First-principles data

hexagonal La3CuGeSe7 in P63, no. 173; r2SCAN+rVV10; rms displacement at 298 K (La, c) 0.095 Å; rms displacement at 298 K (La, perpendicular to c) 0.090 Å; rms displacement at 298 K (Cu, c) 0.165 Å; rms displacement at 298 K (Cu, perpendicular to c) 0.100 Å; rms displacement at 298 K (Ge, c) 0.082 Å; rms displacement at 298 K (Ge, perpendicular to c) 0.096 Å
trigonal La6FeGe2S14 in P3, no. 143; r²SCAN; rms displacement at 298 K (La, c) 0.094 Å; rms displacement at 298 K (La, perpendicular to c) 0.090 Å; rms displacement at 298 K (Fe, c) 0.128 Å; rms displacement at 298 K (Fe, perpendicular to c) 0.103 Å; rms displacement at 298 K (Ge, c) 0.077 Å; rms displacement at 298 K (Ge, perpendicular to c) 0.092 Å